| Compound | Space group | Method | Result |
|---|---|---|---|
| orthorhombic Rh2MgP | Pnma | r²SCAN | mean atoms-in-molecules (AIM) charge on Mg 1.63 e; mean atoms-in-molecules (AIM) charge on Rh -0.59 e; mean atoms-in-molecules (AIM) charge on P -0.44 e |
| rhombohedral USc3K3S8 | R-3m | r²SCAN+rVV10 | mean atoms-in-molecules (AIM) charge on K 0.81 e; mean atoms-in-molecules (AIM) charge on Sc 1.89 e; mean atoms-in-molecules (AIM) charge on U 2.10 e; mean atoms-in-molecules (AIM) charge on S -1.27 e |
| orthorhombic SnFeMn2 | Imm2 | r²SCAN | mean atoms-in-molecules (AIM) charge on Mn 0.29 e; mean atoms-in-molecules (AIM) charge on Fe -0.11 e; mean atoms-in-molecules (AIM) charge on Sn -0.48 e |
| tetragonal ordered TiNi2Ga0.5Al0.5 | P4/mmm | r²SCAN | mean atoms-in-molecules (AIM) charge on Ti 1.41 e; mean atoms-in-molecules (AIM) charge on Ni -1.11 e; mean atoms-in-molecules (AIM) charge on Ga -0.02 e; mean atoms-in-molecules (AIM) charge on Al 1.62 e |
| monoclinic BaTeF6 | C2/m | r²SCAN | mean atoms-in-molecules (AIM) charge on Ba 1.78 e; mean atoms-in-molecules (AIM) charge on Te 2.79 e; mean atoms-in-molecules (AIM) charge on F -0.76 e |
| orthorhombic VMg14CaO16 | Pmmm | r²SCAN+U | mean atoms-in-molecules (AIM) charge on Ca 1.47 e; mean atoms-in-molecules (AIM) charge on Mg 1.74 e; mean atoms-in-molecules (AIM) charge on V 1.45 e; mean atoms-in-molecules (AIM) charge on O -1.71 e |
| cubic Ti8CN7 | Fm-3m | r²SCAN | mean atoms-in-molecules (AIM) charge on Ti 1.84 e; mean atoms-in-molecules (AIM) charge on C -1.98 e; mean atoms-in-molecules (AIM) charge on N -1.82 e |
| Hf2CrNi9 | P4/mmm | r²SCAN | mean atoms-in-molecules (AIM) charge on Hf 1.59 e; mean atoms-in-molecules (AIM) charge on Cr 0.85 e; mean atoms-in-molecules (AIM) charge on Ni -0.45 e |